Simulation summary

1. BF adsorbed on W(110): rev-vdW-DF2 nearest surface W distance from adsorbate B 2.24 angstrom, length of the B–F bond in the adsorbed state 1.34 angstrom